First-principles data

When MoO2Cl2 adsorbed on hydroxylated tetragonal SrTiO3(001), SrO-terminated, with 3.3 OH bridging two Sr and 3.3 lattice OH per nm² (coverage 0.83 per nm², reacted: split into MoO2Cl (on O and Sr) and Cl (on Sr), 1 Mo-Cl bond opened) is calculated with rev-vdW-DF2//r2SCAN+rVV10 (remark: not checked against measurements; the real surface's reconstruction is left out; the surface is metastable, as it has a lower form; other products may be lower), the reactive adsorption energy from the gas (negative if exothermic) is -3.03 eV.
When a loss peak (mostly the O-H stretch of weakly hydrogen-bonded OH bonded to Si; the higher in wavenumber of 2 such) in the infrared difference spectrum (after less before, reacting groups only, field normal to the surface, 20 cm-1 line width) of the step O-HfCl3* + glycol → O-HfCl2(OCH2CH2OH)* + HCl (earlier: HfCl4 binds at O-H and loses Cl as HCl) on α-cristobalite SiO2(101) surface with 4.9 single silanol groups per nm² (1.6 nm² cell) is calculated with r2SCAN+rVV10 (remark: such values missed their lab check in r2SCAN+rVV10; the product may have lower forms), the harmonic wavenumber is 3779 cm-1.
We ran BEEF-vdW on rescaled rev-vdW-DF2 geometries on Cu in place of one Al atom 5.7 Å below the Al-terminated NiAl(100) surface (remark: the same calculation in rev-vdW-DF2 missed its lab check on pure metals; the clean slab may be magnetic) and found that its substitution energy (Cu taken from solid Cu, Al returned to solid Al) is 1.09 eV.
We ran r2SCAN+rVV10 on a Si atom (bonded to H and 2 Cl, and to 3 Ru of the surface) of intact adsorbed SiCl2 on Ru(0001), with a full layer of H in fcc hollows (coverage 0.99 per nm²) (remark: a bond of the surface opens) and found that its bond length Si-H is 1.69 Å, its bond length Si-Cl is 2.07 Å, its shortest bond length Si-Ru (to the surface) is 2.32 Å, its longest bond length Si-Ru (to the surface) is 2.97 Å and its height above the adsorbate-free surface's top heavy atom is 2.1 Å.
We ran rev-vdW-DF2 on the band of the skeletal bend at N bonded to two C and Mo (mixed with the skeletal bend at Mo bonded to three N and Si; Mo-N stretch of N bonded to two C and Mo; one mode per cell) at the reacting site after the step Si-H* + Mo(NtBu)2(NMe2)2 → Si-Mo(NtBu)2(NMe2)* + HNMe2 on (2×1)-reconstructed Si(100) surface with each dimer atom capped by a single H (1.2 nm² cell) (remark: not checked against measurements; the product may have lower forms; less sure, as it couples to atoms that were held) and found that its infrared intensity (per cell, field normal to the surface) is 0.0 km/mol.
When the dissociation of adsorbed CHCH2NH2 into adsorbed CCH2NH2 and H on the Co/Si-terminated CoSi2(110) surface is calculated with harmonic transition-state theory on r2SCAN+rVV10//rev-vdW-DF2 (remark: the same calculation in rev-vdW-DF2 missed its lab check on barriers; a much lower path may exist), the log10 of the forward rate constant in s⁻¹ (200 °C) is -1.1, the log10 of the forward rate constant in s⁻¹ (300 °C) is 1.5, the log10 of the forward rate constant in s⁻¹ (400 °C) is 3.4 and the log10 of the backward rate constant in s⁻¹ (300 °C, per site at unit coverages) is 5.7.
We ran r2SCAN with half a core hole on the mean spectrum of 8 random O atoms in amorphous In-Ga oxide (In:Ga = 1:5) (defect-free, quenched sample 7, 1 eV broadening, energy scale calibrated to ZnO's measured peak) (remark: not checked against measurements; a learned potential made the glass) and found that its peak cross-section of the O K-edge absorption (1st of 2 peaks) is 0.98 Mb and its peak cross-section of the O K-edge absorption (2nd of 2 peaks) is 0.90 Mb.
We ran r2SCAN with half a core hole on an O atom (neighbours Ga at 1.90 Å (which has 5 O), Ga at 1.91 Å (5 O), In at 2.15 Å (5 O)) in amorphous indium-gallium oxide (1:2 In:Ga) (defect-free, quenched sample 5, 1 eV broadening, energy scale calibrated to ZnO's measured peak) (remark: such values missed their lab check; a learned potential made the glass) and found that its onset of the O K-edge absorption (where the cross-section reaches 0.25 Mb) is 531.83 eV, its centroid of the O K-edge absorption (over 528 to 548 eV) is 539.44 eV, its peak energy of the O K-edge absorption (1st of 3 peaks) is 534.4 eV, its peak energy of the O K-edge absorption (2nd of 3 peaks) is 537.0 eV and its peak energy of the O K-edge absorption (3rd of 3 peaks) is 541.0 eV.
We ran HISS on substitutional platinum on the magnesium site in periclase (magnesium monoxide) (net spin 1 μB at charge +1 and 2 μB at charge 0) (remark: this method missed its lab check) and found that its transition level above valence band (+1/0) is 3.87 eV and its transition level below conduction band (+1/0) is 3.94 eV.
When diffusion of the pair of substitutional W and a vacancy on Ni sites along the (011) twin boundary in MnP-type NiSi is calculated with RPBE (remark: not checked against measurements), the migration barrier (along [100]) is 2.21 eV, the migration barrier (along [01-1]) is 2.21 eV, the migration barrier in the easiest direction minus the bulk's is 0.24 eV and the migration barrier in the easiest direction minus the bulk's, plus the segregation energy is -0.19 eV.
When interstitial C in monoclinic ZrO2 (P21/c) (net spin 1 μB at charge -3 and 0 μB at charge -4, in a metastable form at charge -4) is calculated with DD-r2SCAN (remark: one charge is never the lowest (negative U); the same atoms are lower as another defect; such values missed their lab check), the vertical emission energy if radiative (electron capture at charge -3) is 0.07 eV and the vertical photoionization energy (electron release from charge -4) is 2.78 eV.
We ran HSE06 on the silicon–tungsten complex (Si_Hf–W_Hf) in hafnium zirconate (#7) (polar orthorhombic phase, Hf and Zr in alternate (001) planes, charge -1, spin 3/2, about C1 symmetry, nucleus: Si with 4 O at 1.65 to 1.68 Å, part of the defect, 3.91 Å from the atom with the most spin) (remark: the isotropic part lacks core polarization) and found that its principal ²⁹Si hyperfine value (smallest in size) is -0.11 MHz, its principal ²⁹Si hyperfine value (middle in size) is -0.25 MHz and its principal ²⁹Si hyperfine value (largest in size) is -0.88 MHz.
When the 180° (110) wall between ferroelectric domains of Pca21 orthorhombic Hf0.75Zr0.25O2 (with the tetragonal pattern reversed and the polar layers in register, cations ordered with one Zr in each 12-atom cell) is calculated with GGA-PBEsol (remark: not checked against measurements), the wall energy is 169.6 mJ/m² and the change in polarization across the wall (with oxygen crossing the cation plane) is 134.7 μC/cm².
We ran rev-vdW-DF2 on the solid-to-gas transition of Mo2Cl10 (molecular crystal, space group P21/c, 4 formula units per primitive cell) (remark: this method missed its lab check on differences between like compounds; probably too high, as the crystal has no thermal expansion or disorder; the crystal's vibrations may need more k-points; the crystal's electronic state is unsure) and found that its sublimation entropy at 298 K and 1 bar is 199 J/(mol K).
When the decomposition of surface-bound CH3CHCH2 to surface-bound CH2CHCH2 and H on Ir(211) with 7.3 coadsorbed CO per nm² (1.09 nm² cell) is calculated with rev-vdW-DF2 (remark: this method missed its lab check on clean surfaces' barriers; the layer has a lower arrangement that the search missed; the barrier may be too high, as the path starts above the reactants' lowest state; the layer rearranges into a higher form than its reference, and a lower one may exist), the energy of the transition state less that on the clean surface, both relative to the gas is 0.79 eV.
We ran transition-state theory on PBEsol with r2SCAN+rVV10's prefactor on a single indium atom on the (110) face of copper (remark: the same calculation in r2SCAN+rVV10 missed its lab check on barriers; the prefactor is assumed, and may be tenfold off) and found that its rate per path of exchange with a surface atom (25 °C) is 5.2e+06 s⁻¹, its rate per path of exchange with a surface atom (100 °C) is 6.6e+07 s⁻¹, its rate per path of exchange with a surface atom (250 °C) is 1.2e+09 s⁻¹ and its rate per path of exchange with a surface atom (400 °C) is 5.8e+09 s⁻¹.
When the reaction MgI2* → Mg vacancy + MgI2(g) at a top Mg atom (originally bonded to 5 F) on MgF2(110) (1.58 nm² cell) is calculated with rev-vdW-DF2//r2SCAN+rVV10 (remark: not checked against measurements; a state may be metastable), the desorption energy of the etch product is 3.05 eV.
We ran r²SCAN on Al on Si's site next to interstitial H in 4H-SiC (P63mc) (4H polytype, charge 0, on the Si site with 4 C at 1.88 to 1.89 Å) and found that its Bader charge of C (mean over 2 atoms 3.2 Å from the defect's centre) is -2.73 e, its Bader charge of C (one atom 3.5 Å from the defect's centre) is -2.74 e, its Bader charge of Si (mean over 2 atoms 3.5 Å from the defect's centre) is 2.73 e, its Bader charge of C (one atom 4.5 Å from the defect's centre) is -2.72 e and its Bader charge of Si (one atom 5.4 Å from the defect's centre) is 2.73 e.
When the reaction SiH3N(CH3)2* → SiH2N(CH3)2* + H* on Si-terminated NiSi2(111) precovered with 3.5 N(CH3)2 per nm² (1.15 nm² cell) is calculated with optB88-vdW//rev-vdW-DF2 (remark: the same calculation in rev-vdW-DF2 missed its lab check on clean surfaces' barriers; it binds differently on the clean surface), the energy of the transition state less that on the clean surface, both relative to the gas is 0.90 eV.
When substitutional bismuth on the magnesium site in Mg3CdTe4 (#215) (an ordered alloy) is calculated with HSE06, the emission width at 300 K (hole capture at charge 0) is 0.49 eV.
When Ge–Si oxidation by ClO⁻(aq) in SiGe modeled as the GeH(SiH3)2-SiH3 cluster (3 further explicit waters, etchant at 1 mol/L, multistep oxidation) is calculated with ωB97M-V/SMD//B3LYP-D4 (remark: this method missed its lab check; the change with temperature is unreliable; only the oxidant's O transfer was searched, and its Cl transfer may be much faster; ωB97M-V's barriers for Ge and SiGe are far above those from measured etch rates), the Gibbs energy barrier at 80 °C (largest rise from the reactants or any minimum reached first) is 62.2 kJ/mol and the log10 of the Eyring rate per bond in s⁻¹ (80 °C, 1 mol/L of etchant) is 3.7.
We ran HISS on an O vacancy with added H and OH near the interface of amorphous SiO2 on monolayer MoS2 (1.8 Å into the amorphous SiO2 from interface 1) (remark: one site in one model; a lower structure may be missing; not checked against measurements) and found that its binding energy (positive if bound) relative to a free H atom and a free OH radical (charge 0 before and after) is 8.04 eV, its binding energy (positive if bound) relative to a free H atom and a free OH radical (Fermi level at mid-gap of monolayer MoS2) is 8.04 eV and its binding energy (positive if bound) relative to a free H atom and a free OH radical (Fermi level at the CBM of monolayer MoS2) is 8.04 eV.
When the reaction Si-H + NH3 → Si-NH2 + H2 of one molecule with one Si-H bond in SiN:H (Si-rich, amorphous, H content 13 at.%, model Si52N56H16) (at one 1.48 Å bond picked for a low transition state, with the attacked Si bonded to 1 H and 3 N, and the leaving H to 1 Si) is calculated with r2SCAN+rVV10 (remark: the glass is a bond-switching model), the computed gap of the cell at Γ (before the molecule comes) is 2.65 eV, the computed gap of the cell at Γ (with the molecule beside it, before it reacts) is 2.44 eV and the computed gap of the cell at Γ (in the product) is 2.64 eV.
We ran r2SCAN+rVV10 on a shorted parallel-plate capacitor made of (0001)-oriented WZ Zn0.67Mg0.33O and (001)-oriented, aluminum-terminated RuAl electrodes (8 cation planes thick, ordered alloy with zigzag chains of the rarer cation, CsCl-type RuAl strained to fit the film, abrupt single-domain model, planes counted from the interface that the polarization points away from) (remark: not checked against measurements; the electrode is strained by up to 5.9%) and found that its mean cation Bader charge in cation plane 7 is 1.39 e and its mean cation Bader charge in cation plane 8 is 0.99 e.